First-principles data

tin arsenide(10-10) (P63/mmc), film thickness 13.7 Å | HSE06 | calculated E_gap 0.00 eV
MnFeGe (P-62m), neutral Mn vacancy, 27-atom host supercell, chemical potentials taken from the elemental phases | r2SCAN (remark: doubtful: it includes the strain energy of another functional's geometry) | formation enthalpy 1.41 eV